DFT results

At the DFT (r2SCAN) level, Zr3CBi [Pnma] shows a formation energy of -0.55 eV/atom.
At the DFT (r2SCAN) level, monoclinic Ti16Si31As [C2, No. 5] shows a formation energy of -0.53 eV/atom.
According to rev-vdW-DF2, tetragonal Ta4SeS [P4mm, No. 99] has a formation energy of -0.54 eV/atom.
According to r²SCAN+rVV10, orthorhombic Na3AlAs2 [Ibam, No. 72] has a formation energy of -0.65 eV/atom.
According to r²SCAN+rVV10, rhombohedral Tl5Re6Se8Cl7 [R3c, No. 161] has a formation energy of -0.84 eV/atom.
According to DFT (r2SCAN), tetragonal Hf2AlSi2 [P4/mbm, No. 127] has a formation energy of -0.57 eV/atom.
According to r²SCAN+rVV10, orthorhombic Hg4TeSe3 [Pmn2_1, No. 31] has a formation energy of -0.20 eV/atom.
According to DFT-PBEsol, Hf2AlN MAX phase has a formation energy of -1.16 eV/atom.